Calculated properties

| Formula | Symmetry | Method | Remark | ΔH_mix relative to AgSbTe2 (P4/mmm) and AgSbSe2 (P4/mmm) [meV/atom] |
|---|---|---|---|---|
| AgSbTeSe | I-4m2, #119 | PBEsol | doubtful: the cell and its end members may not have kept one structure | 17.72 |